Simulation summary

cobaltocene-exposed amorphous SiO2 (4.1 OH·nm⁻²) carrying O-Co(C5H5)* from reaction with O-H*, with CpH released, H2 adsorbed, 1.45 nm² supercell by optB88-vdW//r2SCAN+rVV10 (remark: not checked against measurements; one patch of a glass that a learned potential made; the precursor's own reaction is doubtful; the slab has a lower form) -> molecular adsorption energy (negative if bound) -0.82 eV
amorphous HfO2 surface with an OH density of 6.7 nm⁻², reaction [C3H3N2]H* + Hf(NMe2)4 → [C3H3N2]Hf(NMe2)3* + HNMe2 (Hf(NMe2)4 = tetrakis(dimethylamido)hafnium) at a full inhibitor layer of imidazole (bound by imidazole + OH* → C3H3N2* + H2O; 3.3 per nm²), less one molecule per cell,, in-plane cell area 1.19 nm², pressure of the gas 10 Pa by transition-state theory on ωB97M-V//r2SCAN+rVV10 (remark: not checked against measurements; an unconfirmed saddle; one patch of a glass that a learned potential made; other bonds change too; with estimated vibrations) -> Arrhenius activation energy of the reaction from the adsorbed state (250 °C) 0.15 eV, log10 of the rate constant of the reaction from the adsorbed state in s⁻¹ (250 °C) 9.3, log10 of the reverse rate constant in s⁻¹ (250 °C) 5.9, log10 of the reaction probability per collision (250 °C) 0.0
clean Cu(100) surface, bis(ethylcyclopentadienyl)ruthenium adsorbed on a full inhibitor layer of butanethiol (bound by BuSH → C4H9S* + ½ H2; 5.9 per nm²), 1.01 nm² supercell by transition-state theory on optB88-vdW//r2SCAN+rVV10 (remark: not checked against measurements; crowded by its periodic images; with estimated vibrations) -> Arrhenius activation energy of molecular desorption (250 °C) 0.84 eV, log10 of the rate constant of molecular desorption in s⁻¹ (150 °C) 8.3, log10 of the rate constant of molecular desorption in s⁻¹ (250 °C) 10.2, log10 of the rate constant of molecular desorption in s⁻¹ (350 °C) 11.5
clean W(110) surface, reaction MoOCl4 → MoOCl3* + Cl* at a full inhibitor layer of aniline (bound by aniline → C6H6N* + ½ H2; 2.7 per nm²), 1.48 nm² supercell by r2SCAN+rVV10 (remark: not checked against measurements) -> transition-state energy (relative to the separated reactants) -0.70 eV, activation barrier (from the adsorbed state) 2.80 eV, reaction energy (from the separated reactants to the adsorbed products) -3.91 eV
clean Ru(0001) surface, reaction SiH(NMe2)3 → Si(NMe2)3* + H* (SiH(NMe2)3 = tris(dimethylamino)silane) at a full inhibitor layer of butanethiol (bound by BuSH → C4H9S* + ½ H2; 5.7 per nm²), in-plane cell area 1.57 nm², pressure of the gas 10 Pa by transition-state theory on rev-vdW-DF2//r2SCAN+rVV10 (remark: not checked against measurements; from a constrained structure, not a true saddle; the final products' energy is unknown; the inhibitors move aside, over an unknown barrier; with estimated vibrations) -> log10 of the net rate per site in s⁻¹, ignoring competing reactions (150 °C) -72.4, log10 of the net rate per site in s⁻¹, ignoring competing reactions (250 °C) -59.3, log10 of the net rate per site in s⁻¹, ignoring competing reactions (350 °C) -50.4
amorphous MoO3 with 4.1 OH/nm² (model of the native oxide on Mo), reaction C6H11O* + H2O → C6H12O + OH* at a full inhibitor layer of 3-hexyne (bound by hexyne + H* → C6H11*; 2.7 per nm²), 1.46 nm² supercell by HSE06-D3(BJ)//r2SCAN+rVV10 (remark: r2SCAN+rVV10 missed its lab check on layers' densities and losses; one patch of a glass that a learned potential made; the reference surface relaxed to a lower form) -> reaction energy (from the separated reactants to the adsorbed products) -0.14 eV, reaction energy (from the separated reactants to the separated products) 0.57 eV, desorption energy of the gaseous product 0.72 eV
wurtzite ZnO(0001) surface hydroxylated with 5.6 OH/nm² at bridging sites, reaction Hf(NMe2)4 → Hf(NMe2)3* + NMe2* (Hf(NMe2)4 = tetrakis(dimethylamido)hafnium) at a full inhibitor layer of (dimethylamino)trimethylsilane (bound by SiMe3(NMe2) + H* → SiC3H9* + C2H7N; 2.8 per nm²), less one molecule per cell,, 1.44 nm² supercell by HSE06-D3(BJ)//r2SCAN+rVV10 (remark: not checked against measurements; a surface atom is drawn up, over an unknown barrier; other bonds change too; the polar slab has an unscreened field) -> reaction energy (from the separated reactants to the adsorbed products) -2.00 eV
pristine (100) surface of TiN, reaction Ru(cymene)(chd) → Ru(cymene)* + chd* (Ru(cymene)(chd) = (1,3-cyclohexadiene)(p-cymene)ruthenium) at a full inhibitor layer of bis(dimethylamino)dimethylsilane (bound by SiMe2(NMe2)2 → SiC4H12N* + C2H6N*; 1.1 per nm²), in-plane cell area 1.78 nm², pressure of the gas 10 Pa by transition-state theory on optB88-vdW//r2SCAN+rVV10 (remark: not checked against measurements; an unconfirmed saddle; other bonds change too; with estimated vibrations) -> Arrhenius activation energy of the reaction from the adsorbed state (250 °C) 2.17 eV, log10 of the rate constant of the reaction from the adsorbed state in s⁻¹ (250 °C) -8.3, log10 of the forward rate per site in s⁻¹, ignoring the reverse reaction (250 °C) -14.4
amorphous Si3N4 with 4.3 NH2 and 4.3 NH per nm², carrying the product of RuCpEt(CO)2 → RuC9H10O2* (with new covalent bonds), H2 adsorbed, 1.16 nm² supercell by transition-state theory on r2SCAN+rVV10 (remark: not checked against measurements; one patch of a glass that a learned potential made; the reference surface relaxed to a lower form; the slab has a lower form) -> log10 of the rate constant of molecular desorption in s⁻¹ (350 °C) 13.1, log10 of the rate constant of molecular desorption in s⁻¹ (450 °C) 13.1
clean Pt(111) surface, H2O adsorbed on a full inhibitor layer of pyridine (bound by pyridine → C5H4N* + ½ H2; 4.2 per nm²), 1.67 nm² supercell by optB88-vdW//r2SCAN+rVV10 (remark: r2SCAN+rVV10 missed its lab check on layers' densities and losses) -> molecular adsorption energy (negative if bound) -0.29 eV
wz-CoO(0001) with 5.7 bridging OH nm⁻², as a model of the native oxide on cobalt, reaction C4H12NOSi* + H* → C4H13NOSi at a full inhibitor layer of bis(dimethylamino)dimethylsilane (bound by SiMe2(NMe2)2 + H* → SiC4H12N* + C2H7N; 2.8 per nm²), 1.40 nm² supercell by transition-state theory on r2SCAN+rVV10 (remark: this method missed its lab check on layers' densities and losses) -> Arrhenius activation energy of desorption of the gaseous product (250 °C) 1.06 eV, log10 of the prefactor of desorption of the gaseous product in s⁻¹ (250 °C) 19.3, log10 of the rate constant of desorption of the gaseous product in s⁻¹ (250 °C) 9.1
Mo(110), with half a layer of O in threefold hollows (2×1), reaction MoO2Cl2 → MoO2Cl* + Cl* at a full inhibitor layer of butanethiol (bound by BuSH → C4H9S* + ½ H2; 5.0 per nm²), less one molecule per cell,, 1.82 nm² cell, gas at 10 Pa by transition-state theory on rev-vdW-DF2//r2SCAN+rVV10 (remark: not checked against measurements; from a constrained structure, not a true saddle; the reference layer relaxed to a lower form; the top may be a constrained point on the way into the layer; with estimated vibrations) -> log10 of the rate constant of the reaction from the adsorbed state in s⁻¹ (400 °C) 7.7
hydroxylated hexagonal La2O3(0001), with 10.0 OH per nm², reaction Ru(tmm)(CO)3 → Ru(tmm)(CO)2* + CO (Ru(tmm)(CO)3 = tricarbonyl(trimethylenemethane)ruthenium) at a full inhibitor layer of butanethiol (bound by BuSH + OH* → C4H9S* + H2O; 5.8 per nm²), 1.20 nm² cell, gas at 10 Pa by transition-state theory on HSE06-D3(BJ)//r2SCAN+rVV10 (remark: not checked against measurements; from a constrained structure, not a true saddle; the slab has a lower form; the surface has many forms, and lower ones may exist; with estimated vibrations) -> log10 of the rate constant of the reaction from the adsorbed state in s⁻¹ (250 °C) -67.2
amorphous Ta2O5 with 4.7 OH per nm², carrying the product of O-H* + Mo(NMe2)4 → O-Mo(NMe2)3* + HNMe2 (with further changes of bonds), H2 adsorbed, 1.27 nm² supercell by transition-state theory on ωB97M-V//r2SCAN+rVV10 (remark: not checked against measurements; one patch of a glass that a learned potential made; the precursor's own reaction is doubtful; the slab has a lower form) -> Arrhenius activation energy of molecular desorption (250 °C) 0.06 eV, log10 of the rate constant of molecular desorption in s⁻¹ (150 °C) 12.7, log10 of the rate constant of molecular desorption in s⁻¹ (250 °C) 12.9, log10 of the rate constant of molecular desorption in s⁻¹ (350 °C) 13.0, log10 of the rate constant of molecular desorption in s⁻¹ (450 °C) 13.0
a-Si2N2O surface with 1.7 NH2 nm⁻², 3.4 OH nm⁻² and 3.4 NH nm⁻², tricarbonyl(2,3-dimethylbutadiene)ruthenium adsorbed, in-plane cell area 1.18 nm², pressure of the gas 10 Pa by transition-state theory on rev-vdW-DF2//r2SCAN+rVV10 (remark: not checked against measurements; one patch of a glass that a learned potential made; the slab has a lower form) -> log10 of the equilibrium fractional coverage by the intact molecule, ignoring reactions (250 °C) -8.9
bare cubic TaN(100), distorted, reaction Hf(NMe2)4 → C8H23HfN4* + H* (by C-H scission, on the surface's metal atoms; Hf(NMe2)4 = tetrakis(dimethylamido)hafnium) at a full inhibitor layer of bis(dimethylamino)dimethylsilane (bound by SiMe2(NMe2)2 → SiC4H12N* + C2H6N*; 1.3 per nm²), less one molecule per cell,, 1.54 nm² cell, gas at 10 Pa by transition-state theory on r2SCAN+rVV10 (remark: not checked against measurements; its electronic state is in doubt; the ideal slab's distortion is peculiar to this cell; with estimated vibrations) -> log10 of the net rate per site in s⁻¹, ignoring competing reactions (150 °C) 4.1, log10 of the net rate per site in s⁻¹, ignoring competing reactions (250 °C) 4.1, log10 of the net rate per site in s⁻¹, ignoring competing reactions (350 °C) 4.0
Co(0001) with 1 ML of H in fcc hollow sites, reaction Ru(EtCp)2 → Ru(EtCp)* + EtCp* (Ru(EtCp)2 = bis(ethylcyclopentadienyl)ruthenium), 0.84 nm² supercell by r2SCAN+rVV10 (remark: an unconfirmed saddle) -> lower bound on the transition state's imaginary frequency 24 cm-1
bare a-Al2O3, bis(ethylbenzene)molybdenum adsorbed, 1.11 nm² supercell by transition-state theory on ωB97M-V//r2SCAN+rVV10 (remark: not checked against measurements; crowded by its periodic images; includes a rearrangement of the surface; one patch of a glass that a learned potential made) -> Arrhenius activation energy of molecular desorption (250 °C) 1.81 eV, log10 of the rate constant of molecular desorption in s⁻¹ (150 °C) -2.4, log10 of the rate constant of molecular desorption in s⁻¹ (250 °C) 1.7, log10 of the rate constant of molecular desorption in s⁻¹ (350 °C) 4.5, log10 of the rate constant of molecular desorption in s⁻¹ (450 °C) 6.5
amorphous WO3 with 4.1 OH per nm² (a model of tungsten's native oxide), carrying the product of O-H* + MoO2Br2 → O-MoO2Br* + HBr, H2 adsorbed, 1.46 nm² cell by rev-vdW-DF2//r2SCAN+rVV10 (remark: not checked against measurements; one patch of a glass that a learned potential made) -> molecular adsorption energy (negative if bound) -0.11 eV
dimerized Si(100)-(2×1) slab bearing one NH2 per dimer along one side of the row and one H per dimer along the other, reaction MoCl5 → MoCl5* (in which the surface's Si-Si bond parts), 1.18 nm² supercell by HSE06-D3(BJ)//r2SCAN+rVV10 (remark: not checked against measurements; other bonds change too) -> reaction energy (from the separated reactants to the adsorbed products) -2.20 eV